Simulation summary

rock-salt SrO (space group Fm-3m) by r2SCAN+rVV10 → magnetic moment 0.0 μB/atom
BaF₆InLiZn (space group F4̄3m, cubic) by r²SCAN → shear modulus 31 GPa, Young's modulus 82 GPa
N₁₁Ni₃₄Zn₁₂ (space group Amm2, orthorhombic) by r²SCAN → volume 10 Å³/atom
Al₂FeO₆V (space group R3, rhombohedral) by HSE → calculated least direct gap 2.56 eV, density 4.60 g/cm³, energy above competing phases 30 meV/atom
Ca₃Co₈Ge₈KNa(001) (space group I4mm, tetragonal) by r2SCAN+rVV10 → surface energy 0.2 J/m2
PtSnZr (space group F4̄3m, cubic) by r2SCAN+rVV10 → formation energy -1.2 eV/atom
FeCo2B (space group Pnma), (101) surface by r²SCAN → work function 4.3 eV
Ba2CdTe3 (space group Pnma) by r2SCAN+rVV10 → density 5.70 g/cm³, energy above competing phases -7 meV/atom, cohesive energy 3.80 eV/atom